Simulation summary

Calculations on Ba2F2ClBr (P4mm) with PET-MAD-S 1.6 (machine-learned potential) yield a mean lattice thermal conductivity at 300 K of 1.779 W/(m K), a lattice thermal conductivity across the c axis at 300 K of 2.103 W/(m K), a lattice thermal conductivity along the c axis at 300 K of 1.131 W/(m K) and a mean lattice thermal conductivity at 300 K with a single isotope of each element of 1.786 W/(m K).
With PET-OMAD-S+D3(BJ) (machine-learned potential), we obtain for hexagonal Cl2Mg (No. 186) a mean lattice thermal conductivity at 300 K of 7.186 W/(m K), a lattice thermal conductivity across the c axis at 300 K of 10.24 W/(m K), a lattice thermal conductivity along the c axis at 300 K of 1.076 W/(m K) and a mean lattice thermal conductivity at 300 K with a single isotope of each element of 7.392 W/(m K).